formula, system, functional, nearest-neighbor Fe-S distance (charge state +2) [Å], nearest-neighbor Fe-S distance (charge state +1) [Å]
3R-moly disulfide, Fe in an interstitial position (Fe_i), hybrid DFT (HSE06), 2.36, 2.32